Calculated properties

The ligand transfer F* + AlCl2(CH3) → Cl* + AlFCl(CH3), which hands Cl to a top Si atom (originally bonded to 3 O and 1 F) on a-SiO<sub>2</sub> with 4.1 F/nm² (1.45 nm² surface cell) was studied in transition-state theory on HSE06-D3(BJ)//r²SCAN+rVV10 (remark: r2SCAN+rVV10 missed its lab check on barriers; a higher saddle may lie on the way; one patch of a glass that a learned potential made; the products lie above the transition state; the surface is metastable, as it has a lower form), where its log10 r (r in s⁻¹ per free site) from the gas phase at 1 Torr, 150 °C equals -2.4, its log10 r (r in s⁻¹ per free site) from the gas phase at 1 Torr, 250 °C equals -1.9, its log10 r (r in s⁻¹ per free site) from the gas phase at 1 Torr, 350 °C equals -1.5, its log10 of the unimolecular rate constant in s⁻¹ at 150 °C, adsorbed state to transition state equals -0.2, its log10 of the unimolecular rate constant in s⁻¹ at 250 °C, adsorbed state to transition state equals 2.2 and its log10 of the unimolecular rate constant in s⁻¹ at 350 °C, adsorbed state to transition state equals 3.8.
Within PBEsol ΔSCF on r²SCAN+rVV10 geometries, a surface Y atom (bonded to 5 O, and to Cl of the adsorbate; 1.5 Å below the adsorbate-free surface's top heavy atom) beside reacted SiMe3Cl (split into C3H9Si (on O) and Cl (on Y)) on fluorinated bixbyite Y<sub>2</sub>O<sub>3</sub>(111) slab with 3.1 bridge-site F atoms per nm² of surface (adsorbate coverage of 0.52 per nm²) (remark: its lab check passed, but had no case like this; other products may be lower; less sure for a transition metal in a compound) is found to have a ΔE<sub>B</sub>(Y 3d5/2) relative to the substrate line of 0.17 eV.
Within rev-vdW-DF2, Mn diffusion along the coherent interface of Cu(111) with two sheets of h-BN (matched at 1:1 surface cells, rotated by 0°, BN strained by 0.7% and 0.7%) (remark: the same calculation in r2SCAN missed its lab check; an idealized interface) is found to have a segregation energy from the Cu lattice interior, most stable bulk site as reference (negative = stable segregation) of 0.00 eV.
Si interstitial migration in Ta<sub>5</sub>N<sub>6</sub> (space group P6<sub>3</sub>/mcm) was studied in optB86b-vdW on r²SCAN geometries (remark: not checked against measurements; a lower path may be missing; may be a little too low, as the path may rely on the cell's periodic images), where its migration barrier within the (001) plane equals 3.45 eV, its upper bound on the barrier to 3D long-range migration, E<sub>m</sub> equals 8.76 eV and its highest saddle-point energy along the Si diffusion path relative to bulk Si equals 6.05 eV.
Within PBEsol ΔSCF on r²SCAN+rVV10 geometries, an O atom (bonded to S) of intact adsorbed MeSO3H on bare W(110) (coverage 0.88 per nm²) (remark: its lab check passed, but had no case like this; at best metastable, as a reacted form is lower; a charge-transfer final state, so the main line may lie higher) is found to have an O 1s binding energy (referenced to the Fermi level, calibrated to one measured line) of 532.53 eV.
Within LAK on r²SCAN geometries, an O atom (bonded to 3 Ga; 2.86 Å from the defect) at interstitial H (charge -1; as H on metal; nearest metals Ga at 1.5 Å, Ga at 2.6 Å, Ga at 2.6 Å, Ga at 2.7 Å and Ga at 3.4 Å) in glassy Ga<sub>2</sub>O<sub>3</sub> (remark: such values missed their lab check; a learned potential made the glass; usually not the lowest form at this charge) is found to have a C_Q (e²qQ/h) of ¹⁷O of 5.71 MHz.
the step in which adsorbed CH<sub>3</sub>C(CH)O and adsorbed O react to give adsorbed CH<sub>3</sub>C(C)O and adsorbed OH on Pt(111) was studied in harmonic transition-state theory on r²SCAN+rVV10//rev-vdW-DF2 (remark: the same calculation in rev-vdW-DF2 missed its lab check on barriers; a lower path, on which other bonds change too, may exist), where its log10 of the forward rate constant in s⁻¹ at 200 °C, per site at unit coverages equals -1.4, its log10 of the forward rate constant in s⁻¹ at 300 °C, per site at unit coverages equals 1.2, its log10 of the forward rate constant in s⁻¹ at 400 °C, per site at unit coverages equals 3.0 and its log10 of the reverse reaction rate per site in s⁻¹ at unit coverages and 300 °C equals -0.6.
The etch step *PH + HF(g) → F (on 1 In) + *PH-H (HF splitting its H-F bond; once the site has reacted with 1 HF) on bare InP(110) (1.47 nm² cell) was studied in r²SCAN+rVV10 (remark: its k-points omit Γ, so the gap may be too wide), where its energy of the highest occupied state of the initial slab, referenced to vacuum equals -5.92 eV and its position of the slab's lowest empty level prior to reaction, with the vacuum level set to zero equals -4.02 eV.
A Bi atom occupying a Li lattice site (Bi<sub>Li</sub>) in ferroelectric LiNbO<sub>3</sub> was studied in r²SCAN with HSE06 band edges (remark: spin-orbit coupling matters here, and is left out; an unsure finite-size correction; the host's gap is unsure), where its transition level (+4/+2) above E<sub>v</sub> equals 1.92 eV and its transition level (+4/+2) below E<sub>c</sub> equals 3.12 eV.
A Pt atom occupying a Si lattice site (Pt<sub>Si</sub>) in 4H-SiC (4H polytype, charge -2, spin 1, on the hexagonal site of Si, about C3v symmetry, nucleus: Pt with 4 C at 2.09 to 2.13 Å, part of the defect and with the most spin) was studied in HSE06 hybrid DFT (remark: transition-metal guests' couplings missed their lab check; the ground state is unsure; the orbital term is left out, and may be large), where its axial component (A<sub>∥</sub> − A<sub>iso</sub>)/2 of the ¹⁹⁵Pt hyperfine tensor equals -160 MHz.
Within r²SCAN+rVV10//rev-vdW-DF2, the reaction SiH2I2* → SiH2I* + I* on Ni-terminated δ-Ni2Si(100) (axes b < a < c) precovered with 13.4 Si per nm² (1.05 nm² cell) (remark: not checked against measurements; the surface itself rearranges) is found to have a ΔE<sub>r</sub> (each adsorbed species calculated separately) of -2.08 eV.
Within r²SCAN+rVV10, antipolar orthorhombic (Pbca) ZrO2 with Se on 6.25% of the anion sites (Zr<sub>32</sub>O<sub>60</sub>Se<sub>4</sub> cell at its equilibrium lattice parameters) is found to have an effective coordination number of Zr of 6.4, a mean interatomic distance from Zr to its bonded neighbors of 2.161 Å, an effective coordination number of O of 3.4, a mean interatomic distance from O to its bonded neighbors of 2.155 Å, an effective coordination number of Se of 4.3 and a mean interatomic distance from Se to its bonded neighbors of 2.654 Å.